ωB97M-V/SMD//B3LYP-D4 gives the second transition state in the aqueous cleavage of the Ge-Si bond of Ge(SiH3)(OH)2-SiH3 (a cluster model of SiGe) by water (4 further explicit waters, in pure water, associative path; at this point: Ge-Si breaks) a Ge-Si Wiberg bond order (bond to the leaving group) of 0.09, an intrinsic atomic orbital charge on the central Ge of 1.30 e and an intrinsic atomic orbital charge on the leaving Si of -0.29 e. ωB97X-D3(BJ) gives the product complex of the gas-phase ligand exchange Cu(acac)2 + AlI3 → Cu(acac)I + Al(acac)I2 (doublet; acac: acetylacetonate) a Cu-O distance (bond that the reaction breaks) of 3.64 Å, a Cu-O Mayer bond order (bond that the reaction breaks) of 0.00, a Al-I distance (bond that the reaction breaks) of 4.35 Å, a Al-I Mayer bond order (bond that the reaction breaks) of 0.02, a Cu-I distance (bond that the reaction forms) of 2.46 Å and a Cu-I Mayer bond order (bond that the reaction forms) of 0.98.